compound & space group & system & functional & Br–Zn nearest-neighbour bond length for charge +1 [Å] & Br dopant offset from the lattice site at q = +1 [Å] & Br–Zn nearest-neighbour bond length for charge -1 [Å] & Br dopant offset from the lattice site at q = -1 [Å] \\
\hline
Zn4SeS3 & P-43m & Br on S's site, an ordered alloy & DD-RSH-CAM & 2.62 & 0.00 & 2.43 & 0.67 \\